{"compound": "Li2CuO2", "space_group": "C2/m", "method": "r²SCAN", "bulk over shear modulus": 1.83, "longitudinal sound speed [km/s]": 6.55, "transverse sound speed [km/s]": 3.68, "mean sound speed [km/s]": 4.10, "Debye temperature [K]": 584, "minimum lattice thermal conductivity [W/(m K)]": 1.8}
{"compound": "Sc3CoAg2", "space_group": "Cmmm", "method": "r²SCAN", "remark": "metallic, and in good metals electrons carry most of the heat", "bulk over shear modulus": 2.43, "longitudinal sound speed [km/s]": 4.80, "transverse sound speed [km/s]": 2.47, "mean sound speed [km/s]": 2.77, "Debye temperature [K]": 312, "minimum lattice thermal conductivity [W/(m K)]": 0.77}
{"compound": "Ca2Ir2Ga3", "space_group": "C2/m", "method": "r²SCAN", "remark": "metallic, and in good metals electrons carry most of the heat", "bulk over shear modulus": 2.09, "longitudinal sound speed [km/s]": 4.17, "transverse sound speed [km/s]": 2.26, "mean sound speed [km/s]": 2.52, "Debye temperature [K]": 278, "minimum lattice thermal conductivity [W/(m K)]": 0.67}
{"compound": "Ba3MgU2O9", "space_group": "P-3m1", "method": "r2SCAN+U", "bulk over shear modulus": 1.94, "longitudinal sound speed [km/s]": 5.15, "transverse sound speed [km/s]": 2.85, "mean sound speed [km/s]": 3.17, "Debye temperature [K]": 378, "minimum lattice thermal conductivity [W/(m K)]": 0.96}
{"compound": "Ti3Nb3Pt2", "space_group": "R32", "method": "r²SCAN", "remark": "metallic, and in good metals electrons carry most of the heat", "bulk over shear modulus": 2.02, "longitudinal sound speed [km/s]": 5.67, "transverse sound speed [km/s]": 3.09, "mean sound speed [km/s]": 3.45, "Debye temperature [K]": 403, "minimum lattice thermal conductivity [W/(m K)]": 1.0}
{"compound": "GdCBr", "space_group": "C2/m", "method": "r2SCAN+rVV10", "remark": "metallic, and in good metals electrons carry most of the heat", "bulk over shear modulus": 1.96, "longitudinal sound speed [km/s]": 2.99, "transverse sound speed [km/s]": 1.65, "mean sound speed [km/s]": 1.84, "Debye temperature [K]": 195, "minimum lattice thermal conductivity [W/(m K)]": 0.44}
{"compound": "CoRhGe2", "space_group": "Pmc2_1", "method": "r²SCAN", "remark": "metallic, and in good metals electrons carry most of the heat", "bulk over shear modulus": 1.85, "longitudinal sound speed [km/s]": 5.50, "transverse sound speed [km/s]": 3.08, "mean sound speed [km/s]": 3.43, "Debye temperature [K]": 424, "minimum lattice thermal conductivity [W/(m K)]": 1.1}
{"compound": "EuHgSnS4", "space_group": "Ama2", "method": "r2SCAN+rVV10", "bulk over shear modulus": 2.02, "longitudinal sound speed [km/s]": 3.52, "transverse sound speed [km/s]": 1.92, "mean sound speed [km/s]": 2.14, "Debye temperature [K]": 218, "minimum lattice thermal conductivity [W/(m K)]": 0.48}